{"compound": "Hf0.5Zr0.5O2, tetragonal, S.G. P42/nmc, 6.25% of cation sites occupied by C", "system": "no applied stress, one SQS realization with cell contents Hf15Zr15C2O64", "method": "r2SCAN+rVV10", "remark": "the tetragonal cell is distorted, and is tetragonal only on average", "V/N_cation [Å³]": 33.47}
{"compound": "magnesium-doped ZrO2 in the polar Pca2_1 phase, Mg on 3.12% of cation sites with compensating V_O on 1.56% of O sites", "system": "(001) epitaxial film, biaxial strain of +1%, alloy modelled by one Zr31MgO63 SQS, spatially uniform switching by oxygen transit through the metal planes, via Pbcm", "method": "r2SCAN+rVV10", "volume per cation site at the transition state [Å³]": 33.48, "calculated Eg (at the transition state) [eV]": 3.68}
{"compound": "zinc blende AlN with Sc on 8.33% of the cation sites", "system": "stress-free, one quasi-random Al44Sc4N48 cell", "method": "r2SCAN+rVV10", "V/N_cation [Å³]": 21.40}
{"compound": "layered hexagonal (held flat) ZnO with uncompensated vacancies on 6.25% of the O sites", "system": "unstrained Zn48O45 supercell", "method": "r2SCAN+rVV10", "V/N_cation [Å³]": 22.01, "ratio of lattice constants c/a": 1.330}
{"compound": "wurtzite-type GaN with scandium substituted on 25% of the cation sites", "system": "(0001) growth plane, -1% biaxial strain, disorder represented by a single quasi-random Ga36Sc12N48 supercell", "method": "r2SCAN+rVV10", "V/N_cation [Å³]": 23.73, "ratio of lattice constants c/a": 1.620, "mean wurtzite u value": 0.3796, "in-plane film stress, averaged over the two in-plane directions (tensile > 0) [GPa]": -3.5}
{"compound": "polar orthorhombic ZrO2 (Pca2₁) with N on 3.12% of anion sites, charge-compensated by vacancies on 1.56% of O sites", "system": "(111) epilayer, biaxial strain ε∥ = -2%, cell contents Zr32O61N2", "method": "r2SCAN+rVV10", "V/N_cation [Å³]": 33.33, "average polar anion displacement relative to the fluorite structure [Å]": 0.279, "in-plane film stress, averaged over the two in-plane directions (tensile > 0) [GPa]": -7.6}
{"compound": "boron-doped Hf0.5Zr0.5O2 in the polar Pca2_1 phase, B on 12.5% of cation sites with compensating V_O on 3.12% of O sites", "system": "no applied stress, one SQS realization with cell contents Hf14Zr14B4O62", "method": "r2SCAN+rVV10", "V/N_cation [Å³]": 33.39, "average polar anion displacement relative to the fluorite structure [Å]": 0.212}
{"compound": "Pca2₁ Hf0.5Zr0.5O2 with 18.8% Ce on the cation sites", "system": "0 GPa, one Hf13Zr13Ce6O64 quasirandom supercell, lowest of the unconstrained ferroelectric switching paths found, 32 formula units", "method": "r2SCAN+rVV10", "volume per cation site at the transition state [Å³]": 34.93, "calculated Eg (at the transition state) [eV]": 2.33}